Computed values

DFT (r2SCAN) gives an O atom (bonded to 4 In at 2.14 to 2.28 Å) in a-In₂O₃ (pristine, quenched model 7) (remark: such values missed their lab check; a learned potential made the glass) a ¹⁷O quadrupolar coupling constant C_Q of 1.90 MHz and a η (EFG) of 0.20.
HSE06 on r2SCAN geometries gives an O atom (bonded to 1 In and 2 Ga; to 1 In and 3 Ga without the defect; 2.66 Å from the defect) at an O vacancy holding one H (charge -1; as H on metal; the missing O was bonded to 3 Ga; nearest metals Ga at 2.0 Å, Ga at 2.2 Å, Ga at 2.2 Å, Ga at 3.4 Å and In at 3.5 Å) in amorphous ternary oxide containing indium and gallium in a mole ratio of 1 to 5 (remark: such values missed their lab check; a learned potential made the glass; it may ionize in a larger cell; metals trap two of the electrons, and in HSE06 such forms are almost never as stable as charge +1) a ¹⁷O quadrupolar coupling constant C_Q of 6.38 MHz.
HSE06 on r2SCAN geometries gives an O atom (bonded to 4 Ga; 2.53 Å from the defect) at an O vacancy (charge +2; the missing O was bonded to 3 Ga; nearest metals Ga at 1.4 Å, Ga at 2.0 Å, Ga at 2.3 Å, Ga at 2.7 Å and Ga at 3.3 Å) in a-Ga₂O₃ (remark: such values missed their lab check; a learned potential made the glass; the sign means little, as η is near 1) a ¹⁷O quadrupolar coupling constant C_Q of -3.71 MHz.
HSE06 on r2SCAN geometries predicts that an O atom (bonded to 4 In; to 3 In without the defect; 3.27 Å from the defect) at an O vacancy (charge 0; the missing O was bonded to 2 In and 1 Ga; nearest metals In at 1.7 Å, Ga at 1.8 Å, In at 2.6 Å, Zn at 3.7 Å and Ga at 3.8 Å) in amorphous In-Ga-Zn oxide (In:Ga:Zn = 10:1:1) (remark: such values missed their lab check; a learned potential made the glass) has a ¹⁷O quadrupolar coupling constant C_Q of 5.93 MHz.
LAK on r2SCAN geometries gives an O atom (bonded to 1 Ga and 2 Zn; 3.22 Å from the defect) at an O vacancy with one H 2.4 Å away (charge -1; as H on metal; the missing O was bonded to 1 Ga and 3 Zn; the metals nearest to the vacant site are Zn at 1.6 Å, Ga at 1.8 Å, Zn at 2.0 Å, Zn at 2.5 Å and Zn at 3.5 Å) in amorphous ternary oxide containing gallium and zinc in a mole ratio of 1 to 2 (remark: such values missed their lab check; a learned potential made the glass; metals trap two of the electrons, and in HSE06 such forms are almost never as stable as charge +1) a ¹⁷O quadrupolar coupling constant C_Q of 5.41 MHz.
HSE06 on r2SCAN geometries gives an O atom (bonded to 3 Ga; 3.62 Å from the defect) at an O vacancy holding one H (charge -1; as H on metal; the missing O was bonded to 1 In and 2 Ga; nearest metals Ga at 1.8 Å, In at 2.1 Å, Ga at 2.4 Å, In at 3.0 Å and Ga at 3.6 Å) in amorphous ternary oxide containing indium and gallium in a mole ratio of 1 to 2 (remark: such values missed their lab check; a learned potential made the glass; it may ionize in a larger cell; metals trap two of the electrons, and in HSE06 such forms are almost never as stable as charge +1) a ¹⁷O quadrupolar coupling constant C_Q of 6.31 MHz.
HSE06 on r2SCAN geometries gives an O atom (bonded to 3 In; 3.78 Å from the defect) at interstitial H (charge -1; as a hydroxyl; nearest metals In at 2.6 Å, In at 2.8 Å, In at 2.8 Å, In at 2.8 Å and In at 2.8 Å) in amorphous ternary oxide containing indium and zinc in a mole ratio of 5 to 1 (remark: such values missed their lab check; a learned potential made the glass; it may ionize in a larger cell; metals trap two of the electrons, and in HSE06 such forms are almost never as stable as charge +1; includes a lasting rearrangement of the glass) a ¹⁷O quadrupolar coupling constant C_Q of 5.32 MHz.
HSE06 on r2SCAN geometries predicts that an O atom (bonded to 2 In and 1 Ga; 3.99 Å from the defect) (the lower in coupling of 2 such) at an O vacancy holding one H (charge -1; as H on metal; the missing O was bonded to 4 In; nearest metals In at 2.0 Å, In at 2.2 Å, In at 2.4 Å, In at 2.6 Å and Ga at 3.4 Å) in amorphous ternary oxide containing indium and gallium in a mole ratio of 2 to 1 (remark: such values missed their lab check; a learned potential made the glass; it may ionize in a larger cell; metals trap two of the electrons, and in HSE06 such forms are almost never as stable as charge +1; includes a lasting rearrangement of the glass) has a ¹⁷O quadrupolar coupling constant C_Q of 5.56 MHz.
HSE06 on r2SCAN geometries gives an O atom (bonded to 3 Ga; 3.07 Å from the defect) at an O vacancy (charge 0; the missing O was bonded to 3 Ga; nearest metals Ga at 1.6 Å, Ga at 2.5 Å, Zn at 2.6 Å, Ga at 2.6 Å and Ga at 3.3 Å) in a-In–Ga–Zn–O with cation ratio In:Ga:Zn = 1:3:2 (remark: such values missed their lab check; a learned potential made the glass) a ¹⁷O quadrupolar coupling constant C_Q of 5.75 MHz.
HSE06 on r2SCAN geometries gives an O atom (bonded to 4 Zn at 1.90 to 1.99 Å) in a-In–Ga–Zn–O with cation ratio In:Ga:Zn = 2:1:3 (pristine, quenched model 7) (remark: such values missed their lab check; a learned potential made the glass) a ¹⁷O quadrupolar coupling constant C_Q of 1.71 MHz.
LAK on r2SCAN geometries predicts that an O atom (bonded to 2 In and 1 Ga; 3.46 Å from the defect) at an O vacancy with one H 3.2 Å away (charge -1; as H on metal; the missing O was bonded to 3 In and 1 Ga; the metals nearest to the vacant site are Ga at 1.7 Å, In at 1.8 Å, In at 2.5 Å, Ga at 3.6 Å and Ga at 3.7 Å) in amorphous In-Ga oxide (In:Ga = 1:1) (remark: such values missed their lab check; a learned potential made the glass; metals trap two of the electrons, and in HSE06 such forms are almost never as stable as charge +1) has a ¹⁷O quadrupolar coupling constant C_Q of 4.98 MHz.
HSE06 on r2SCAN geometries predicts that an O atom (bonded to 3 In and 1 Zn; 3.03 Å from the defect) at an O vacancy (charge 0; the missing O was bonded to 2 In and 2 Zn; nearest metals In at 1.7 Å, In at 2.0 Å, Zn at 2.1 Å, Zn at 2.5 Å and In at 3.6 Å) in amorphous In-Zn oxide (In:Zn = 1:1) (remark: such values missed their lab check; a learned potential made the glass) has a ¹⁷O quadrupolar coupling constant C_Q of 2.49 MHz.